First-principles data

* Cu₄Au (I4/mmm), (110) surface plane, 3.8 Å film: LDA density of states within about 0.2 eV of the Fermi energy 0.369 states/eV per atom
* InAuCa (Pnma), (100) surface plane, 7.3 Å film: HSE12 density of states within about 0.2 eV of the Fermi energy 0.438 states/eV per atom
* HfCo6Zn5 (Cmmm), (010) surface, 12.2 Å film: HSE06 (remark: doubtful: the cells may be in different spin or electronic states, so their differences needn't come from the stated change) density of states within about 0.2 eV of the Fermi energy 0.424 states/eV per atom
* Co₂RhIr (I-4m2), (100) surface plane, 7.2 Å film: HSE06 density of states within about 0.2 eV of the Fermi energy 0.416 states/eV per atom, near-EF spin polarization -11.95 %, max. atomic spin moment ms 2.292 μ_B